We ran r2SCAN on Zr₂CuAs (space group P2₁/m, #11) and found that its elastic constant C44 is 118 GPa, its elastic constant C55 is 74.6 GPa, its elastic constant C66 is 85.9 GPa, its elastic constant C15 is 7.5 GPa, its elastic constant C25 is -8.5 GPa and its elastic constant C35 is 14.4 GPa. We ran r2SCAN on Ce₂PuSb₂N₂ (space group C2/m, #12) and found that its magnetization M is 0.0 Bohr magnetons per atom. When FeCo₅Ga₆ (space group Immm, #71) is calculated with r2SCAN, the iron 3d density of states at the Fermi energy per eV per iron atom is 0.83, the cobalt 3d density of states at the Fermi energy per eV per cobalt atom is 0.41, the gallium 4s density of states at the Fermi energy per eV per gallium atom is 0.005 and the gallium 4p density of states at the Fermi energy per eV per gallium atom is 0.086. When LiEuF₃ (space group Pm3̄m, #221) is calculated with r2SCAN, the magnetization M is 1.4 Bohr magnetons per atom.